{"compound": "rhombohedral InN₂Sc", "space_group": "R3m, no. 160", "system": "[112̄0] axis strained uniaxially by +0.75%", "method": "PBEsol", "incompressibility [GPa]": 141}
{"compound": "zinc blende HgTe", "system": "at 4 GPa", "method": "PBEsol", "incompressibility [GPa]": 62, "observed": "HgTe (F-43m) at ambient pressure: bulk modulus 43.7 GPa (single crystal, 290 K, from measured single-crystal stiffnesses)"}
{"compound": "rhombohedral Ca₂IP", "space_group": "R3̄m, no. 166", "method": "PET-OMAD-S (machine-learned potential)", "incompressibility [GPa]": 34}
{"compound": "rhombohedral BMg₂Ni₃", "space_group": "R3̄m, no. 166", "method": "r2SCAN", "incompressibility [GPa]": 152}
{"compound": "VTa2C3", "space_group": "P-3m1", "method": "PET-OMat-S (machine-learned potential)", "incompressibility [GPa]": 298}
{"compound": "tetragonal PtS", "system": "at 12 GPa", "method": "PBEsol", "incompressibility [GPa]": 199}
{"compound": "hexagonal HfN₂Nb", "space_group": "P6̄m2, no. 187", "method": "r2SCAN", "incompressibility [GPa]": 300}
{"compound": "YGaN2", "space_group": "P3m1", "system": "-2% biaxial strain in the (0001) plane", "method": "PBEsol", "incompressibility [GPa]": 139}
{"compound": "monoclinic Cd₃Se₄Zn", "space_group": "Cm, no. 8", "method": "PET-OMAD-S (machine-learned potential)", "incompressibility [GPa]": 53}
{"compound": "tetragonal AgPS₄Zn", "space_group": "I4̄, no. 82", "method": "PBEsol", "incompressibility [GPa]": 41}
{"compound": "InB2P3", "space_group": "I-4m2", "method": "PET-OMAD-S (machine-learned potential)", "incompressibility [GPa]": 116}
{"compound": "L12 Pt₃Zn", "method": "PET-OMAD-S (machine-learned potential)", "incompressibility [GPa]": 214}
{"compound": "tetragonal Al₂CoRu", "space_group": "P4/mmm, no. 123", "system": "periodic 1/1 multilayer", "method": "PBE", "incompressibility [GPa]": 189}
{"compound": "trigonal BeCdSSe", "space_group": "P3m1, no. 156", "system": "(0001)-plane biaxial strain: -2.25%", "method": "PBEsol", "incompressibility [GPa]": 70}
{"compound": "rhombohedral CCaN₂", "space_group": "R3̄m, no. 166", "method": "PBEsol", "incompressibility [GPa]": 75}
{"compound": "trigonal Al₂GaP₃", "space_group": "P3m1, no. 156", "method": "PBEsol", "incompressibility [GPa]": 86}
{"compound": "hexagonal CMoN₂Nb₂", "space_group": "P6̄m2, no. 187", "method": "PBEsol", "incompressibility [GPa]": 333}
{"compound": "trigonal CMoTi", "space_group": "P3m1, no. 156", "method": "PET-OMat-S (machine-learned potential)", "remark": "doubtful: the cell is unstable against strain in DFT", "incompressibility [GPa]": 213}
{"compound": "Hg3STe2", "space_group": "I-4m2", "method": "PBEsol", "incompressibility [GPa]": 46}
{"compound": "tetragonal AlGa₂N₄Sc", "space_group": "P4̄2m, no. 111", "method": "PBEsol", "incompressibility [GPa]": 176}
{"compound": "trigonal AgCuGa", "space_group": "P3m1, no. 156", "method": "PBEsol", "incompressibility [GPa]": 114}
{"compound": "NaCl-type INa", "method": "PBEsol", "incompressibility [GPa]": 17, "observed": "bulk modulus 15.1 GPa (NaCl structure, 298 K, adiabatic)"}
{"compound": "trigonal CHfNTi", "space_group": "P3m1, no. 156", "method": "SevenNet-l3i5 (machine-learned potential)", "incompressibility [GPa]": 248}
{"compound": "tetragonal AlTiW₂", "space_group": "P4/mmm, no. 123", "method": "r2SCAN", "incompressibility [GPa]": 190}